We ran r2SCAN on Ti4C3N (Pm-3m) and found that its bulk resistivity at room temperature is 15.0 micro-ohm cm.
When Y4ZnTe3 (Cmmm, #65) is calculated with PBEsol + SOC, the bulk resistivity at room temperature is 43.0 micro-ohm cm.
We ran PBEsol + SOC on alpha-pentatantalum trisilicide and found that its bulk resistivity at room temperature is 98.0 micro-ohm cm. Measurements on it find a resistivity of 108 μΩ cm.
We ran PBEsol on NbB3 (C2/c, #15) and found that its bulk resistivity at room temperature is 17.0 micro-ohm cm.
We ran r2SCAN on TiV3Ga2C2 (P3m1, #156) and found that its bulk resistivity at room temperature is 32.0 micro-ohm cm.
When Sc3MgZn4 (I4/mmm, #139) is calculated with r2SCAN, the bulk resistivity at room temperature is 25.0 micro-ohm cm.
We ran r2SCAN on CaPd5Si2 (Immm) and found that its bulk resistivity at room temperature is 17.0 micro-ohm cm.
When Ni4GeSi3 (P21/m) is calculated with PBEsol, the bulk resistivity at room temperature is 9.9 micro-ohm cm.
When Y3Pd2AgIn3 (P-62m) is calculated with r2SCAN, the bulk resistivity at room temperature is 36.0 micro-ohm cm.
When HfTe4 (P4/mcc, #124) is calculated with PBEsol + SOC, the bulk resistivity at room temperature is 65.0 micro-ohm cm.
When MgIn7 (Fm-3m, #225) is calculated with r2SCAN, the bulk resistivity at room temperature is 13.0 micro-ohm cm.
When TaW (Cmmm, #65) is calculated with r2SCAN, the bulk resistivity at room temperature is 7.6 micro-ohm cm.